{"compound": "C2 La2 Rh3", "space_group": "No. 12", "method": "r²SCAN", "V/N [Å³ per atom]": 18.3}
{"compound": "Mn3 Ru3 Sn2", "space_group": "No. 187", "method": "r²SCAN", "formation enthalpy [eV atom⁻¹]": -0.04}
{"compound": "O9 P2 V1 Zn2", "space_group": "No. 108", "method": "r2SCAN+U+rVV10", "formation enthalpy [eV atom⁻¹]": -2.28}
{"compound": "Fe12 Ga5 Ge1 V6", "space_group": "No. 65", "method": "PBEsol+DMFT at 600 K with a fixed double counting, paramagnetic", "paramagnetic DMFT band gap [eV]": 0.0, "DMFT mass enhancement 1/Z": 1.62, "DMFT Sommerfeld coefficient per mole of formula units [mJ/(mol K²)]": 62.0, "largest equal-time local moment along one axis in DMFT [μB]": 1.81, "largest dynamically screened local magnetic moment along a single axis in the paramagnetic phase (DMFT) [μB]": 0.28}
{"compound": "Ba1 Ga4 Hf1 O24 Sr6 Ta4", "space_group": "No. 146", "method": "r²SCAN", "total magnetic moment per atom [μB per atom]": 0.00}
{"compound": "Ba1 Fe1 Te3", "space_group": "No. 64", "method": "r²SCAN", "largest atomic magnetic moment [μB]": 3.32, "μ_0M [T]": 0.00, "absolute spin polarisation at the Fermi level [%]": 0.00, "energy change from FM to the most stable non-FM ordering [meV per magnetic atom]": -163}
{"compound": "Hf1 In1 P1 Se6", "space_group": "No. 2", "method": "r2SCAN+rVV10", "density [g/cc]": 5.49, "formation energy with respect to competing phases [meV per atom]": 48, "cohesive energy per atom [eV atom⁻¹]": 3.95}
{"compound": "B1 Ba1 O4 Y1", "space_group": "No. 38", "method": "HSE06", "formation enthalpy [eV atom⁻¹]": -3.18}